Calculated properties

DFT-r2SCAN predicts that the Ti_Co substitutional defect at the Σ11 (113) symmetric [1-10]-tilt grain boundary in fluorite CoSi2 (most open Co substitutional site, solute coverage 1/0.94 nm⁻²) (remark: not checked against measurements) has a segregation energy from a substitutional site in bulk CoSi2 (negative if bound) of -0.86 eV.
RPBE gives substitutional As on the Si site at the Si-terminated CoSi2(111)/N-terminated WC-type TaN(0001) coincidence interface (one solute atom per 0.86 nm², with TaN strained -2.2% and -2.2% to fit a 7:12 surface-cell match at 10.9° rotation) (remark: not checked against measurements; an idealized interface, with no sites tried inside the TaN; a lower structure may exist; the clean interface may be only metastable) a segregation energy from a substitutional site in bulk CoSi2 (negative if bound) (most stable site) of -0.33 eV.